Task: estimate the HSE06 result for CaCrOTe (space group Pmn21, #31).
Answer: computed band gap 0.0 eV

Task: estimate the HSE06+D3(BJ) result for Mo2SSe2Te (space group R3m, #160) (+2.4% biaxial strain in the (0001) plane).
Answer: computed band gap 0.4 eV

Q: What does vdW-DF-cx give for InAl2BN4 (space group P-42m, #111) (+3.6% uniaxial strain along [001])?
A: The computed band gap is 2.3 eV.

Task: estimate the HSE06 result for Na2H2Cl3F (space group Pm).
Answer: computed band gap 6.4 eV

Q: What does r²SCAN+D3(BJ) give for P4SeS (space group P-1)?
A: The computed band gap is 0.6 eV.

Task: estimate the HSE06 result for Ta4SiC2As (space group P-6m2, #187).
Answer: computed band gap 0.0 eV

Q: What does LDA give for Na2InYIBr5 (space group P1, #1) (on the lattice of Na2InSbIBr5)?
A: The computed band gap is 3.0 eV.

Q: What does TM give for Ca2Ni3As (space group R-3m, #166) (on the lattice of Ca2Rh3As)?
A: The computed band gap is 0.0 eV.

Task: estimate the LDA result for Zr4PdAg (space group I422, #97).
Answer: computed band gap 0.0 eV

Q: What does DD-r²SCANH give for CsNaPH (space group P3m1, #156)?
A: The computed band gap is 2.7 eV.

Task: estimate the HSEsol result for Sn3S5Se (space group Cm).
Answer: computed band gap 1.8 eV

Q: What does PBEsol give for IrCuAl2 (space group P-6m2, #187) (on the lattice of NiCuAl2)?
A: The computed band gap is 0.0 eV.

Task: estimate the WC result for Y3Li2Ag (space group P4/mmm, #123).
Answer: computed band gap 0.0 eV

Q: What does PBEsol give for CoNi2IrAl4 (space group Pmmm, #47)?
A: The computed band gap is 0.0 eV.

Task: estimate the LDA result for RuRh4Ti5 (space group P4/mmm, #123).
Answer: computed band gap 0.0 eV

Task: estimate the vdW-DF3-opt1 result for In5AlP4Sb2 (space group P3m1, #156) (+1.5% uniaxial strain along [1-100], other dimensions held).
Answer: computed band gap 0.0 eV

Q: What does LDA give for stannite Cu2MnSnSe4 (+2% biaxial strain in the (001) plane, other dimensions held)?
A: The computed band gap is 0.0 eV.
Experimentally, unstrained Cu2MnSnSe4 (kesterite, I-4) has a band gap of 0.88 eV (direct).

Task: estimate the r²SCAN+rVV10 result for Sn3PtS6Se2 (space group P3m1, #156) (+1.2% uniaxial strain along [11-20]).
Answer: computed band gap 0.4 eV

Q: What does GW (G0W0@r²SCAN) give for K2RbYI6 (space group R3, #146)?
A: The computed band gap is 6.2 eV.

Task: estimate the DD-r²SCANH result for Cs2Pt3Se4 (space group Fmmm, #69).
Answer: computed band gap 2.5 eV

Task: estimate the HSE06+D3(BJ) result for Sb4SSeTe4 (space group Cm, #8).
Answer: computed band gap 0.8 eV

Q: What does HSEsol give for SrMg2La (space group P4/mmm, #123)?
A: The computed band gap is 0.0 eV.

Task: estimate the HSEsol result for Ca2SnTe3 (space group Immm, #71).
Answer: computed band gap 1.5 eV

Task: estimate the BEEF-vdW result for VWN (space group Imma, #74).
Answer: computed band gap 0.0 eV